DFT results

formula	space group	case	method	remark	result
clean w-ZnO(101̄0)	-	ligand transfer O* + BF3 → O-BF2* + F*, which hands F to a top Zn atom (originally bonded to 3 O), 1.34 nm² surface cell	ωB97M-V//r2SCAN+rVV10	not checked against measurements; a higher saddle may lie on the way; the saddle covers only a later part of the step	ΔETS (relative to the separated reactants) -1.46 eV
hexagonal La2O3	P-3m1	Si on La's site next to a vacancy of O, charge +2, spin 1/2, on the O site with 6 La at a mean 2.73 Å, about Cs symmetry, nucleus: La with 6 O at 2.33 to 2.66 Å, 3.85 Å from the atom with the most spin, mean of 2 alike	DD-PBE0 on HSE06 geometries	-	N↑ − N↓ in the atom's Voronoi cell 0.151 electrons
Ta(CH₃)₃(NH₂)Cl₂* dissociation to Ta(CH₃)₃(NH)Cl₂* + H* over ε-TaN(101̄1) with N termination	-	-	harmonic transition-state theory on rev-vdW-DF2	this method missed its lab check on barriers; a bond is so stretched that an adsorbate may be little more than its pieces; a pose with a barely broken bond is lower	log10(k1/s⁻¹), forward step, T = 200 °C -6.8; log10(k1/s⁻¹), forward step, T = 300 °C -3.2; log10(k1/s⁻¹), forward step, T = 400 °C -0.7
isolated W adatom on Cu(111) whose top layer contains Mo at a fraction of 1/4	-	-	PBEsol	the added element's arrangement is assumed	d_min(adatom–Mo) at the saddle point of the lowest-energy hopping path 2.13 angstrom; height h at the TS of the most favorable hop, above the top atom of the clean surface 1.60 angstrom; Bader charge at the saddle point of the lowest-barrier hop 0.22 e; adatom local spin magnetic moment, magnitude, by Hirshfeld analysis at the saddle of the minimum-barrier hop 0.05 μB
a 5-atom Fe cluster on Ta(110)	-	lowest flat-lying form	r2SCAN+rVV10	-	minimum Fe-Fe interatomic distance in the cluster 2.49 angstrom; d_min(Ta_surf) 2.42 angstrom; qB(cluster) -1.40 e; total Hirshfeld spin moment of the cluster 14.1 μB; cluster–support adhesion energy, E_adh (gas-phase cluster fixed in the adsorbed geometry as reference, positive for binding) 15.14 eV
a-In–Ga–Zn–O with cation ratio In:Ga:Zn = 2:3:1	-	Ga atom (bonded to 4 O; 2.91 Å from the defect) at an O vacancy holding one H (charge -1; as H on metal; the missing O was bonded to 1 In and 2 Ga; nearest metals Ga at 1.7 Å, In at 1.8 Å, Ga at 2.1 Å, Ga at 3.0 Å and Ga at 3.5 Å)	HSE06 on r2SCAN geometries	such values missed their lab check; a learned potential made the glass; the structure isn't a minimum in HSE06; metals trap two of the electrons, and in HSE06 such forms are almost never as stable as charge +1; includes a lasting rearrangement of the glass	C_Q(⁷¹Ga) 20.1 MHz
HfO₂	Pca2₁, orthorhombic	C substitutional on O (C(O)), O site with Hf coordination number 4 and average bond distance 2.18 Å, supercell moment 0 μB for charge +2, 1 μB for charge +1, metastable atomic arrangement for charge +2	r2SCAN	such values missed their lab check	reorganisation energy λ for q = +2, starting at the q = +1 equilibrium geometry 1.23 eV; Huang–Rhys factor on the q = +2 potential energy surface, starting from the q = +1 structure 38; effective phonon frequency ħΩ for charge state +2 in the +2/+1 configuration coordinate diagram 27 meV; reorganisation energy λ for q = +1, starting at the q = +2 equilibrium geometry 1.34 eV; Huang–Rhys factor on the q = +1 potential energy surface, starting from the q = +2 structure 40; effective phonon frequency ħΩ for charge state +1 in the +2/+1 configuration coordinate diagram 29 meV
rutile SnO2	P42/mnm	Co on Sn's site, net spin 1 μB at charge 0 and 2 μB at charge -1, in a metastable form at charge -1	HSE06	a lower electronic state was found	trap level Et − Ev (−1/0) 1.54 eV; trap depth Ec − Et (−1/0) 1.32 eV
the gas-phase silylation PtCl2(CO)2 + Si2Cl6 → Pt(SiCl3)Cl(CO)2 + SiCl4	-	-	transition-state theory with Eckart tunneling on r2SCAN-D4//ωB97X-D3(BJ)	not checked against measurements	log₁₀ of the rate coefficient in cm³ molecule⁻¹ s⁻¹ at 100 °C in the high-pressure limit -43.5; log₁₀ of the rate coefficient in cm³ molecule⁻¹ s⁻¹ at 200 °C in the high-pressure limit -37.7; log₁₀ of the rate coefficient in cm³ molecule⁻¹ s⁻¹ at 300 °C in the high-pressure limit -33.8; log₁₀ of the rate coefficient in cm³ molecule⁻¹ s⁻¹ at 400 °C in the high-pressure limit -31.1
Si(100)-(2×1), with one OH and one H on each dimer, and every OH on the same side of the row, after 3.4 exchanges per nm² of OH for Cl	-	one impact of a neutral 25 eV Ar atom, incident along the normal, on a line that passes 1.39 Å from Cl 1.9 Å above the top and 1.74 Å from Si 0.1 Å below the top, slab at 0 K	PBEsol on r2SCAN geometries	not checked against measurements; a longer run might end differently; one trajectory, not a mean	reaction energy for initial slab + free projectile → relaxed slab + outgoing species at rest 2.15 eV
Ti₃SiC₂	P6₃/mmc, hexagonal	Mn in an interstitial position (Mnᵢ)	PBEsol on r2SCAN geometries	-	magnetic moment on the Mn atom 0 μB
amorphous Al2O3 on β-Ga2O3(-201)	-	O atom (bonded to 1 H at 0.96 Å and 3 Ga at 1.95 to 2.22 Å; bonded to the added H; 3.2 Å into the β-Ga2O3 from the interface) at interstitial H (charge +1; 4.0 Å into the β-Ga2O3 from the interface) in a stack	PBEsol ΔSCF on HSE06 geometries	atoms' shifts narrowly missed their lab check; one small model of the interface; the glass has partly ordered	ΔBE (O 1s, same atom, with defect minus without) 2.37 eV; initial-state contribution to the O 1s core-level shift relative to the same atom without the defect 1.91 eV; final-state term of ΔEB(O 1s) relative to the same atom in the defect-free model 0.46 eV